Calculated properties

[r2SCAN] near-interface V_O–N defect in the o-HfO2(100)/a-SiO2 stack, offset 0.3 Å from interface no. 1 toward the interior of the orthorhombic HfO2 (remark: one site in one model; a metastable level in HSE06; the same calculation in HSE06 missed its lab check): (0/-1) charge transition level above the VBM of orthorhombic HfO2 = 1.45 eV
[PBE0-D3(BJ) on r2SCAN+rVV10 geometries] amorphous GeS2, reaction S-S + CH3OH → S-OCH3 + H-S of one molecule with one S-S bond, at one 2.06 Å bond picked for a low transition state, with the attacked S bonded to 1 S and 1 Ge, and the leaving S to 1 S and 1 Ge at an angle of 100° to the bond (remark: the same calculation in r2SCAN+rVV10 missed its lab check on reaction energies; a learned potential made the glass; other bonds change too): energy of reaction from the separated gas molecule and glass, negative when energetically favored = 1.19 eV
[RPBE//rev-vdW-DF2] transfer of one hydrogen atom from AlH(CH3)2* to the surface, leaving Al(CH3)2*, on Br-modified Al3Sc(111) (Al/Sc-terminated, 8.6 preadsorbed Br/nm²), in-plane cell area 1.16 nm² (remark: the layer rearranges into a higher form than its reference, and a lower one may exist; an adsorbed state may be short-lived; the saddle has no imaginary mode on a rigid slab; the top lies below the separated reactants or products): E_a of the reverse step, with the products adsorbed apart as the reference = 1.05 eV
[PBEsol on HSE06 geometries] Al2O3/In0.5Ga0.5As(001) with the substrate ending in a cation plane, O vacancy (charge 0; 0.8 Å into the amorphous Al2O3 from the interface; nearest its centre are In at 1.4 Å, Al at 1.9 Å and O at 2.8 Å) in a stack (remark: atoms' shifts narrowly missed their lab check; one small model of the interface; the alloy is an ordered stand-in; atoms move off their sites): initial-state Al 2p XPS shift produced by the defect at a single atomic site 4.0 Å from its center = 0.08 eV, initial-state O 1s XPS shift produced by the defect at a single atomic site 4.0 Å from its center = 0.04 eV, initial-state Al 2p XPS shift produced by the defect at a single atomic site 4.2 Å from its center = 0.12 eV
[r2SCAN] ordered Ga0.125Al0.875N [Cm], Ag_Al center, chemically ordered alloy, 2a site, 4 N neighbors, mean bond length 1.90 Å: nearest-neighbour Ag–N distance, charge state -2 = 2.24 angstrom, off-center displacement of Ag (charge state -2) = 0.14 angstrom
[transition-state theory with Eckart tunneling on ωB97M-V//ωB97X-D3(BJ)] gas-phase reaction of Mo(C6H6)(CO)2 with SiH2Cl2 giving the oxidative-addition product Mo(SiH2Cl)(C6H6)Cl(CO)2 (remark: this method missed its lab check on rates; part of the path wasn't followed, so the barrier may be higher; overstated, as the saddle lies below the reactants; may be far slower at low pressure): base-10 logarithm of the high-pressure-limit probability of reaction per collision at 100 °C = -0.2, base-10 logarithm of the high-pressure-limit probability of reaction per collision at 200 °C = -1.2, base-10 logarithm of the high-pressure-limit probability of reaction per collision at 300 °C = -2.1, base-10 logarithm of the high-pressure-limit probability of reaction per collision at 400 °C = -2.7
[r2SCAN] AuAl2 (purple plague) [Fm-3m], vacancy-assisted Mn migration, occupying the Al lattice site, associated with a missing Al atom (remark: not checked against measurements): impurity–vacancy binding energy (positive if attractive) = 0.05 eV
[r2SCAN with a full core hole] amorphous In-Ga-Zn oxide (In:Ga:Zn = 3:2:1), O atom (neighbours Ga at 1.88 Å (which has 4 O), In at 2.22 Å (6 O), In at 2.23 Å (6 O), In at 2.35 Å (6 O)), defect-free, quenched sample 1, 1 eV broadening, energy scale calibrated to ZnO's measured peak (remark: such values missed their lab check; a learned potential made the glass): O K-edge absorption threshold (taken at a cross-section of 0.25 Mb) = 532.16 eV, normalized first moment of the O K-edge XAS spectrum over 528–548 eV = 538.20 eV, energy of the 1st of 2 peaks in the oxygen K-edge X-ray absorption spectrum = 534.1 eV, hν at the 2nd of 2 O K-edge absorption maxima = 538.6 eV
[r2SCAN+rVV10] unsupported (100) nanosheet comprising 4 cationic layers of orthorhombic Pbcn-Hf0.5Zr0.5O2, indices based on a 4.9 × 5.7 × 5.2 Å unit cell, layered Hf/Zr ordering, bare surfaces (remark: not checked against measurements; it may have no barrier to the lower form; only metastable): specific surface energy (mean of both faces) = 2.25 J m⁻², relative energy ΔE referenced to monoclinic P21/c bulk = 1174.1 meV per cation, ΔE above the lowest-energy configuration found for the same film = 114 meV per cation, abs. face-to-face vacuum-level offset = 0.00 eV
[LC-ωPBE-D3(BJ)/SMD//B3LYP-D4] the aqueous cleavage of the Si-Si bond of SiF3-SiH3 (a cluster model of silicon) by water (helped by H3PO4), 3 further explicit waters, etchant at 1 mol/L, associative path (remark: this method missed its lab check; the change with temperature is unreliable): log10 of the pseudo-first-order Eyring rate constant per bond in s⁻¹ at 80 °C and 1 mol/L etchant = -8.1, log10 of the pseudo-first-order Eyring rate constant per bond in s⁻¹ at 160 °C and 1 mol/L etchant = -6.2
[PBEsol] Ag (silver) [Fm-3m], Fe on Ag's site at the 1/2⟨110⟩ edge dislocation, b = 1/2⟨110⟩, ξ ∥ ⟨112⟩, (111) glide plane, defect repeated periodically every 9.9 Å along the line: nearest-neighbor distance of Fe at the dislocation core = 2.66 angstrom, Löwdin atomic charge of Fe at the dislocation core = 0.28 e, m_Hirshfeld(Fe) at the dislocation core = 2.94 Bohr magnetons, separation between the most favourable binding site and the centre of the dislocation core = 5.5 angstrom, ΔV/V (Voronoi) of its most favorable site in the clean core = -2.0 %
[harmonic transition-state theory on rev-vdW-DF2] Si2Cl6* → 2 SiCl3* over F-covered, Si-terminated TaSi2(10-12) at an F density of 15.7 nm⁻², in-plane cell area 1.53 nm² (remark: this method missed its lab check on clean surfaces' barriers; the layer has a lower arrangement that the search missed; the barrier may be far too high, as the path may not begin at the reactant's lowest pose; the surface itself rearranges; counts from the reactant's rearranged layer; the top may be too high, as its layer is in a higher form than the reactant's; the search may have missed a lower arrangement of the layer; may include a further rebuilding of the surface; may be too fast, as any rise to the separated fragments isn't counted; further bonds break past the saddle): common logarithm of the reaction probability per surface collision from the gas phase at 300 °C, layer blocking not included = -37.8